Crystal; Space group; Theory; HSE06 overall share of conduction-band-edge spins along a single axis [%]; ΔE_valley (VBM, HSE06) [meV]; Direct–fundamental bandgap difference ΔEg in HSE06 with SOC [eV]
TiHfPb2O6; P4mm; HSE06 with spin-orbit coupling; 50; 0.000; 0.42